Computed values

formula; symmetry; system; theory; remark; ΔE_sub [eV]
4H-SiC; -; silicon-site aluminum (site 1 of 2), substitution level 1/16; PBEsol; -; 1.78
Ti2NbAl3; P-3m1; Sn substituting for Al (11-fold site), 1 in 18; PBE; doubtful: it includes the strain energy of another functional's geometry; 0.46
Ta2NbWAl12; Pmmm; aluminum-site cadmium (site 1 of 6), substitution level 1/24; SevenNet-0 (machine-learned potential); -; 1.37
RuNiAl4; R-3m; ruthenium-site cobalt, substitution level 1/4; AM05; doubtful: it includes the strain energy of another functional's geometry; -0.05
ordered CdS0.625Se0.375; P3m1; sulfur-site bromine (site 3 of 5), substitution level 1/15; r2SCAN; -; 0.80
TaNbN; P31m; nitrogen-site fluorine (site 2 of 2), substitution level 1/9; PBE; doubtful: it includes the strain energy of another functional's geometry; 2.74
InGa2AsSb2; I-4m2; indium-site hafnium, substitution level 1/5; rSCAN; doubtful: it includes the strain energy of another functional's geometry; 0.96
GeSi2N4; Imma; germanium-site bismuth, substitution level 1/4; PBEsol; -; 6.14
RuIrO4; P-421m; ruthenium-site aluminum, substitution level 1/4; MACE-MPA-0 (machine-learned potential); -; -4.06
Zn6S5Se; P3m1; sulfur-site chlorine (site 3 of 5), substitution level 1/20; PBEsol; doubtful; 1.58
ordered Ge1.5Si1.5N4; P-6; nitrogen-site sulfur (next to 1 Ge and 2 Si), substitution level 1/24; PBE; -; 3.90
MgIn2Se4; R-3m; Ga substituting for Mg, 1 in 4; PET-OMat-S (machine-learned potential); doubtful: it includes the strain energy of another functional's geometry; 1.77
Co2HfSi2; I4/mmm; cobalt-site nickel, substitution level 1/10; MACE-MPA-0 (machine-learned potential); -; -0.01
Sc2Ge2Te5; P-3m1; tellurium-site phosphorus (next to 6 Ge), substitution level 1/20; LDA; doubtful: it includes the strain energy of another functional's geometry; 0.50
Sn2Si3Ge5; Cm; P substituting for Ge (site 2 of 5), 1 in 15; PET-OMAD-S (machine-learned potential); -; 0.43
GaSe; -; Te substituting for Se in a sheet, 1 in 18; r2SCAN; doubtful; 0.61